First-principles data

Fe on Al's site in alpha-Al2O3 in R-3c (charge 0, spin 5/2, about C3 symmetry, nucleus: Al with 6 O at 1.85 to 1.98 Å, 3.47 Å from the atom with the most spin, mean of 3 alike) was studied in PBEsol on HSE06 geometries (remark: the sign means little, as η is near 1), where its quadrupole coupling constant C$_Q$(²⁷Al) equals 2.14 MHz.
Within PBEsol on HSE06 geometries, a Cl atom occupying a N lattice site in AlN (charge +1, spin 1/2, about Cs symmetry, nucleus: Al with 4 N at 1.86 to 1.90 Å, 4.91 Å from the atom with the most spin, mean of 2 alike) is found to have a quadrupole coupling constant C$_Q$(²⁷Al) of 2.27 MHz and a Voronoi spin population of the atom of 0.011 electrons.